DFT results

rhombohedral TlBa2TeO6 (space group R-3) by r²SCAN, from the optical spectrum -> plasma energy of the free electrons 2.83 eV
hexagonal CsIn3 (space group P63/mmc) by r²SCAN+rVV10 -> energy of formation -0.1 eV/atom
ThSe2Cl2 (space group C2/m) by r²SCAN+rVV10 -> net moment 0.0 μB/atom
triclinic KHgSnF6 (space group P1) by a learned potential, on a structure that the potential relaxed and DFT didn't -> volume by a learned potential, on a structure that it relaxed and DFT didn't 17.78 Å³ per atom, formation energy by a learned potential, on a structure that it relaxed and DFT didn't -2.459 eV per atom, energy above rivals by a learned potential, on a structure that it relaxed and DFT didn't 60 meV per atom
LuMgNiAl3 (space group Cmcm) by r²SCAN -> resistivity at 300 K of a square wire 8 nm wide in r2SCAN 17.0 μΩ cm
orthorhombic LuTcB2 (space group Pnma) by r²SCAN -> net moment 0.0 μB/atom
hexagonal GdIrSnH2 (space group P63/mmc) by r²SCAN -> energy of formation -0.6 eV/atom
Cu8Sn (space group I4/mmm) by r²SCAN, from the optical spectrum -> plasma energy of the free electrons 7.79 eV
ThH2I2 (space group P-3m1) by r²SCAN+D4 -> net moment 0.0 μB/atom
Mg2PdGa (space group Fm-3m), wavelength: 633, thickness: 10 by GGA-PBEsol -> least plasma energy over polarisations 7.56 eV, reflectance at 633 nm 84 %, plasmonic quality −ε1/ε2 at 633 nm 1.84, lightness L* 93, redness a* -2, yellowness b* 6
tetragonal Tl2Cu2TiSe4 (space group P42/mcm) by r²SCAN -> volume 25 Å³/atom
trigonal Zr3N2I4 (space group P3m1), temperature: 300 by Boltzmann equation in PET-MAD, on a structure that the potential relaxed and DFT didn't -> share of the lattice thermal conductivity that is tunnelling between modes at 300 K by the Boltzmann equation in a learned potential 1 %, share of the heat-carrying phonons' scattering that is by four-phonon collisions at 300 K by the Boltzmann equation in a learned potential 4 %, free path beyond which half of the heat is carried at 300 K by the Boltzmann equation in a learned potential 51.8 nm
tetragonal KCuTe2 (space group P4/nmm), wavelength: 520, thickness: 10 by r²SCAN, for the best-conducting or the mean polarisation -> energy of the lowest plasmon for the best-conducting or the mean polarisation 2.88 eV
hexagonal NaLiBa2Bi2 (space group P-6m2) by r²SCAN+rVV10 -> net moment 0.0 μB/atom
orthorhombic Cs2AuSb (space group Cmcm) by r²SCAN+rVV10 -> net moment 0.0 μB/atom
Cs2Au (space group Fm-3m) by r²SCAN -> volume 53 Å³/atom